Compound	Space group	Functional	Magnitude of the Pu spin magnetic moment with spin-orbit coupling [μ_B]
trigonal K3LiPu2O9	P-3m1	r²SCAN+U	1.19